DFT results

1. SrAl2Po4 (I422, No. 97): DFT-HSE06 lattice constant a 8.570 Å, lattice constant c 6.867 Å, density 6.437 g/cm³, mean distance to the nearest neighbour 2.853 Å, mean distance from Sr to its 8 nearest neighbours 3.599 Å
2. In2Ga2S3Se3 (100) surface (C2, No. 5), 14.3 Å film: mBEEF electron affinity 5.44 eV
3. LuPb2 (I4/mmm, No. 139): HISS computed band gap 0.00 eV
4. Pd12AuSn3 (P4/mmm, No. 123), neutral palladium-site vacancy (site 2 of 5), 32-atom cell: r²SCAN+SOC density of states within about 0.4 eV of the Fermi level 0.662 states/eV per atom